Calculated properties

Within r2SCAN+rVV10 with HSE06 band edges + a hydrogenic model with r2SCAN's band mass, Bi<sub>Te</sub> in trigonal Te (remark: an unsure finite-size correction; spin-orbit coupling matters here, and is left out; this method missed its lab check) is found to have an E(−1/0) - E<sub>VBM</sub> of 0.00 eV and an E<sub>CBM</sub> - E(−1/0) of 0.61 eV.
Within DD-RSH-CAM, Li<sub>Zr</sub> in TiZrPb<sub>2</sub>O<sub>6</sub> in R3m (remark: a lower state may be missing; a charge may not be stable) is found to have an E(+2/+3) - E<sub>VBM</sub> of 0.43 eV, an E<sub>CBM</sub> - E(+2/+3) of 3.99 eV, an E(+1/+2) - E<sub>VBM</sub> of 0.47 eV and an E<sub>CBM</sub> - E(+1/+2) of 3.95 eV.
Within HSE06, K on Mg's site in MgZn3Se4 in P-43m (an ordered alloy) (remark: the host's gap may be too narrow; not checked against measurements) is found to have an E(−1/+1) - E<sub>VBM</sub> of 0.64 eV and an E<sub>CBM</sub> - E(−1/+1) of 1.99 eV.
Within DD-r2SCAN, Pd<sub>Ge</sub> in diamond-cubic Ge in Fd-3m (total magnetic moment 1 μB for q = +1 and 0 μB for q = 0) (remark: the spin is unsure) is found to have an E(0/+1) - E<sub>VBM</sub> of 0.06 eV and an E<sub>CBM</sub> - E(0/+1) of 0.65 eV.
Within DD-RSH-CAM, Re<sub>Cd</sub> in zinc-blende CdTe (remark: spin-orbit coupling matters here, and is left out; less sure for a partly filled d or f shell; a charge may not be stable) is found to have an E(+1/+2) - E<sub>VBM</sub> of 0.26 eV and an E<sub>CBM</sub> - E(+1/+2) of 1.71 eV.
Within HSE06, the Zr<sub>Si</sub>–V<sub>O</sub> pair in quartz (SiO<sub>2</sub>) in P3<sub>2</sub>21 (total magnetic moment 1 μB for q = +1 and 0 μB for q = 0) (remark: one charge is never the lowest (negative U)) is found to have an E(0/+1) - E<sub>VBM</sub> of 2.70 eV and an E<sub>CBM</sub> - E(0/+1) of 5.12 eV.
Within HSE06, P on Si's site in Si2N2O in Cmc21 (net spin 1 μB at charge 0 and 0 μB at charge -1) (remark: one charge is never the lowest (negative U); it has rearranged away from the named sites) is found to have an E(−1/0) - E<sub>VBM</sub> of 3.93 eV and an E<sub>CBM</sub> - E(−1/0) of 2.66 eV.
an Ir atom dissolved interstitially in amorphous Ta<sub>3</sub>N<sub>5</sub> (mean over the most stable site of each cell) was studied in HSE06 on r2SCAN geometries (remark: not checked against measurements; a learned potential made the glass; charge or spin leaves the guest in some cells; a charge between them is left out, as it didn't stay on the guest), where its E(−1/+1) - E<sub>VBM</sub> equals 1.84 eV.